At the MACE-MPA-0+D3(BJ) (machine-learned potential) level, SmYO2Br2 [Imma] (+1% biaxial strain in the (001) plane) shows a volume per atom of 20.7 Å³/atom.